Cu<sub>2</sub>CaSi<sub>2</sub> in I4/mmm, #139 by r²SCAN -> electronic DOS in a window of about ±0.2 eV centered on the Fermi energy 0.290 states/eV per atom, ħω_p (directional average) 5.904 eV, unscreened plasma energy in the basal plane 5.548 eV, c-axis unscreened plasma energy 6.557 eV, orientationally averaged ρλ figure of merit 12.44 10⁻¹⁶ Ω m², in-plane ρ<sub>0</sub> × λ (⊥ c) 14.16 10⁻¹⁶ Ω m²
NaCl-type LuS by GGA-PBE -> electronic DOS in a window of about ±0.2 eV centered on the Fermi energy 0.431 states/eV per atom, Fermi velocity averaged over the Fermi surface 9.011 10⁵ m/s, ħω_p (directional average) 7.408 eV, orientationally averaged ρλ figure of merit 9.164 10⁻¹⁶ Ω m²
AuLi<sub>3</sub> in Fm-3m, #225, -3% strain applied along the [001] axis by GGA-PBEsol -> electronic DOS in a window of about ±0.2 eV centered on the Fermi energy 0.322 states/eV per atom, Fermi velocity averaged over the Fermi surface 7.423 10⁵ m/s, ħω_p (directional average) 5.973 eV, unscreened plasma energy in the basal plane 6.020 eV, c-axis unscreened plasma energy 5.878 eV, E<sub>strain</sub> 0.429 meV atom⁻¹
Cu<sub>2</sub>La in P6/mmm, #191 by GGA-PBE -> electronic DOS in a window of about ±0.2 eV centered on the Fermi energy 0.609 states/eV per atom, Fermi velocity averaged over the Fermi surface 5.427 10⁵ m/s
IrRuSi<sub>2</sub> in P4/mmm, #123, at the lattice parameters of RuCoSi<sub>2</sub> by SCAN -> electronic DOS in a window of about ±0.2 eV centered on the Fermi energy 0.536 states/eV per atom, Fermi velocity averaged over the Fermi surface 4.064 10⁵ m/s
Ga<sub>2</sub>Au in Fm-3m, #225, uniaxially strained by +2.4% along [001], zero transverse strain by GGA-PBEsol -> electronic DOS in a window of about ±0.2 eV centered on the Fermi energy 0.314 states/eV per atom, Fermi velocity averaged over the Fermi surface 11.18 10⁵ m/s, ħω_p (directional average) 7.590 eV, unscreened plasma energy in the basal plane 7.525 eV, c-axis unscreened plasma energy 7.718 eV, orientationally averaged ρλ figure of merit 10.20 10⁻¹⁶ Ω m²
InSe in Fm-3m, #225, at the lattice parameters of InTe by PBEsol+D3 -> electronic DOS in a window of about ±0.2 eV centered on the Fermi energy 0.580 states/eV per atom, Fermi velocity averaged over the Fermi surface 7.362 10⁵ m/s
Be in P6<sub>3</sub>/mmc, #194 by GGA-PBE -> electronic DOS in a window of about ±0.2 eV centered on the Fermi energy 0.060 states/eV per atom, ħω_p (directional average) 5.595 eV, unscreened plasma energy in the basal plane 5.989 eV, c-axis unscreened plasma energy 4.709 eV, orientationally averaged ρλ figure of merit 19.81 10⁻¹⁶ Ω m², in-plane ρ<sub>0</sub> × λ (⊥ c) 17.74 10⁻¹⁶ Ω m²
Nb<sub>2</sub>VCN<sub>2</sub> in I4/mmm, #139, at the lattice parameters of ZrNb<sub>2</sub>CN<sub>2</sub> by RPBE -> electronic DOS in a window of about ±0.2 eV centered on the Fermi energy 0.598 states/eV per atom
shandite-type Sn<sub>2</sub>Ni<sub>3</sub>S<sub>2</sub> in R-3m, #166 by GGA-PBE -> electronic DOS in a window of about ±0.2 eV centered on the Fermi energy 0.520 states/eV per atom
SnAu<sub>2</sub>Y in Fm-3m, #225 by GGA-PBEsol -> electronic DOS in a window of about ±0.2 eV centered on the Fermi energy 0.319 states/eV per atom, Fermi velocity averaged over the Fermi surface 10.34 10⁵ m/s, G<sub>VRH</sub> 18.34 GPa, Hill-averaged Young's modulus 51.97 GPa, elastic stiffness coefficient c<sub>11</sub> 111.8 GPa, elastic stiffness coefficient c<sub>12</sub> 100.8 GPa
γ-CuTi in P4/nmm, #129 by BLYP+SOC -> electronic DOS in a window of about ±0.2 eV centered on the Fermi energy 0.608 states/eV per atom, Fermi velocity averaged over the Fermi surface 3.803 10⁵ m/s
NaGe<sub>2</sub> in P-3m1, #164, at the lattice parameters of SrGe<sub>2</sub> by LDA -> electronic DOS in a window of about ±0.2 eV centered on the Fermi energy 0.458 states/eV per atom, Fermi velocity averaged over the Fermi surface 5.151 10⁵ m/s
β-LiAl in Fd-3m, +1% uniaxial strain along [110] by PBE+D3(BJ) -> electronic DOS in a window of about ±0.2 eV centered on the Fermi energy 0.169 states/eV per atom, Fermi velocity averaged over the Fermi surface 5.472 10⁵ m/s, E<sub>strain</sub> 0.353 meV atom⁻¹, uniaxial normal stress (compression negative) 0.835 GPa
W<sub>2</sub>Ti in I4/mmm, #139 by GGA-PBEsol -> electronic DOS in a window of about ±0.2 eV centered on the Fermi energy 0.918 states/eV per atom, Fermi velocity averaged over the Fermi surface 4.505 10⁵ m/s, G<sub>VRH</sub> 64.79 GPa, Hill-averaged Young's modulus 177.6 GPa, elastic stiffness coefficient c<sub>11</sub> 359.2 GPa, elastic stiffness coefficient c<sub>12</sub> 164.3 GPa
PdAuSnSb in P3m1 by r²SCAN -> electronic DOS in a window of about ±0.2 eV centered on the Fermi energy 0.378 states/eV per atom, Fermi velocity averaged over the Fermi surface 8.980 10⁵ m/s
YB6 in Pm-3m, +1.5% biaxial strain in the (001) plane by LAK -> electronic DOS in a window of about ±0.2 eV centered on the Fermi energy 0.121 states/eV per atom
Sb2AlNAs2 in I-4m2 by r²SCAN -> electronic DOS in a window of about ±0.2 eV centered on the Fermi energy 0.367 states/eV per atom
L12 LaSn3 in Pm-3m by r²SCAN (remark: doubtful) -> electronic DOS in a window of about ±0.2 eV centered on the Fermi energy 0.556 states/eV per atom, Fermi velocity averaged over the Fermi surface 6.626 10⁵ m/s
AuYGe in P6<sub>3</sub>mc, #186 by GGA-PBEsol (remark: doubtful) -> electronic DOS in a window of about ±0.2 eV centered on the Fermi energy 0.153 states/eV per atom
fluorite-type LaH2 in Fm-3m by LDA -> electronic DOS in a window of about ±0.2 eV centered on the Fermi energy 0.315 states/eV per atom, Fermi velocity averaged over the Fermi surface 5.118 10⁵ m/s
Nb<sub>2</sub>W<sub>3</sub> in I4/mmm, #139 by AM05 -> electronic DOS in a window of about ±0.2 eV centered on the Fermi energy 0.507 states/eV per atom
Zr<sub>2</sub>TaC<sub>2</sub>N in P3m1, #156 by LDA -> electronic DOS in a window of about ±0.2 eV centered on the Fermi energy 0.298 states/eV per atom
CaF2-type Ga<sub>2</sub>Pt, -3% (110) biaxial strain, out-of-plane dimension fixed by GGA-PBE -> electronic DOS in a window of about ±0.2 eV centered on the Fermi energy 0.351 states/eV per atom, Fermi velocity averaged over the Fermi surface 11.14 10⁵ m/s, mean biaxial stress (tension positive) -8.892 GPa